Computed values

[PET-OMat-S (machine-learned potential)] RuPtNi2Al2 [P4mm]: volume per atom = 13 Å3/atom
[PBEsol] chromium antimony triselenide (CrSbSe₃) [Pnma, No. 62], Zn_Cr center, 1/8 substitution: substitutional energy = 0.6 eV
[MACE-MPA-0 (machine-learned potential)] Cd₄SSe₃ [Amm2, No. 38]: volume per atom = 29 Å3/atom
[SOGGA] Sc2Sb [P4/nmm], (101) surface, 3.7 Å film: work function Φ = 2.4 eV
[HSE06+D3] niobium vanadium oxide NbV₃O₁₀ [Pm, No. 6]: mean nearest-neighbour (NN) separation for vanadium = 1.568 angstrom, mean nearest-neighbour (NN) separation for niobium = 1.767 angstrom
[PBEsol] MoPdSe4 [P21/c] (remark: doubtful: the cell and its end members may not have kept one structure): formation energy referenced to the Pa3̄ phases of PdSe₂ and MoSe₂ = -93.37 meV per atom
[HSE06] Mn5Si3-type Y₅Si₃, Cd_Si center, x_Cd = 16.7%: N(E) within ~0.4 eV of EF = 0.544 states/eV per atom
[HISS] europium palladium germanide EuPdGe₃ [I4mm, No. 107], (100) face, slab thickness = 4.4 Å: work function Φ = 4.4 eV
[r2SCAN+SOC] AuCu₅ intermetallic [P6̄2m, No. 189], (101̄0) face, slab thickness = 7.8 Å (remark: doubtful: it includes the strain energy of another functional's geometry): specific surface energy = 1.6 J/m^2
[HSE06] V₃Co₇ intermetallic [C2/m, No. 12]: N(E) within ~0.2 eV of EF = 0.339 states/eV per atom
[PBEsol] CrNi₅ intermetallic [P6̄2m, No. 189]: polycrystalline shear wave velocity = 3.113 km s⁻¹, Debye characteristic temperature from elastic data = 476.4 K
[PBEsol] ScHfIr₂ intermetallic [P4/mmm, No. 123], (110) face, slab thickness = 6.6 Å: specific surface energy = 2.0 J/m^2
[r2SCAN] Ba₅SrLu₄O₁₀Te₂ [I4mm, No. 107]: formation energy per atom = -3.2 eV per atom
[r2SCAN] Ga4PSb3 [R3m], In substituting for Ga (site 1 of 4), 1 in 16: substitutional energy = 0.4 eV
[PBEsol] Ti₂VPd₉ intermetallic [P4/mmm, No. 123], neutral Va_Pd center (site 4 of 4), 48 atoms/cell: N(E) within ~0.4 eV of EF = 0.668 states/eV per atom, electron spin polarization in an energy window around EF = 53.15 %, M_tot per cell = 5.759 μ_B, largest atomic spin magnetic moment = 1.568 μ_B
[r2SCAN] VMnFeCo [F-43m], (110) surface, 4.0 Å film (remark: doubtful): N(E) within ~0.2 eV of EF = 0.712 states/eV per atom, electron spin polarization in an energy window around EF = -48.20 %, largest atomic spin magnetic moment = 3.650 μ_B
[LDA] AlPSiS [P3m1, No. 156], 2D sheet, number of layers: 1: hole effective mass (harmonic mean over directions) = 2.048 m_e
[BEEF-vdW] Ta2W, (110) film, about 9 Å thick ({611} on the underlying cubic axes): work function Φ = 4.1 eV
[r2SCAN-L] scandium niobium boride Sc₂NbB₆ [P6/mmm, No. 191], C_B center, x_C = 8.33% (remark: doubtful: the average over energy may be far from the value at the Fermi level itself, and can even change the other way): N(E) within ~0.4 eV of EF = 0.121 states/eV per atom
[DD-RSH-CAM] tetragonal YNbO4 [I41/a]: calculated widest band gap in the vicinity of the Fermi level = 6.761 eV, calculated HOMO-LUMO gap = 6.761 eV [experiment: YNbO4 (C2/c): optical gap = 4.4 eV (luminescence excitation spectrum)]
[SevenNet-l3i5 (machine-learned potential)] Ta4NbC5 [I4/m]: elastic modulus C44 = 115.2 GPa, Hill-averaged Poisson ratio = 0.287, longitudinal wave speed cL in a polycrystal = 6.429 km s⁻¹, polycrystalline shear wave velocity = 3.513 km s⁻¹, Debye characteristic temperature from elastic data = 519.9 K
[PBEsol] barium strontium tin oxide BaSrSnO₄ [Cmcm, No. 63]: formation energy per atom = -2.5 eV per atom
[SevenNet-l3i5 (machine-learned potential)] BaAl2Ti2O8 [P-3]: lowest q = 0 optical phonon frequency ν_opt (minus sign if imaginary) = 81.06 1/cm
[HSE06] Co₂Al₅ intermetallic [P6₃/mmc, No. 194], Rh_Co center (6-fold site), 1/8 substitution (remark: doubtful: the average over energy may be far from the value at the Fermi level itself, and can even change the other way): N(E) within ~0.4 eV of EF = 0.143 states/eV per atom